Simulation summary

Formula & Space group & Case & Functional & Remark & Result \\
\hline
Mn2FeTaO6 & R3 & - & DFT-HSE06 & - & magnetic moment 0.50 μB per atom \\
ZrMo3N4 & Pm-3m & u: 3.5, j: 0.49, double counting: following, bands: pbesol, kelvin: 600 & PBEsol+DMFT at 600 K with U = 3.5 eV and J = 0.49 eV, paramagnetic & - & paramagnet's gap by DMFT 0.0 eV; mass enhancement by DMFT 1.24; electronic heat capacity coefficient γ by DMFT, per formula unit 16.7 mJ/(mol K²); paramagnet's largest lasting local moment along one axis by DMFT 0.27 μB; largest instantaneous local moment along one axis by DMFT 1.702 μB \\
(10-17)-oriented Ti5TaOs4 surface & R-3m & - & DFT-r2SCAN & - & surface energy 2.95 J/m² \\
(100)-oriented Ag3ZrTe4 surface & P-43m & - & DFT-r2SCAN & - & surface energy 0.29 J/m² \\
La3SnSi & Cmmm & (021) surface & DFT-r2SCAN & - & work function 3.47 eV \\
Sc4BiS2 & Cmcm & - & DFT-r2SCAN & - & magnetic moment 0.00 μB per atom \\
Ca3RuO6 & P21/c & - & DFT-HSE06 & - & calculated least direct gap 1.08 eV \\
Mg3IrO6 & R-3 & - & DFT-r2SCAN & with spin-orbit coupling & energy above competing phases 32 meV/atom \\